DFT results

Q: What does GGA-PBEsol give for Ga2Al2N3As (space group P3m1, No. 156) (remark: without LO-TO splitting)?
A: The highest Γ-point phonon frequency is 670 cm^-1.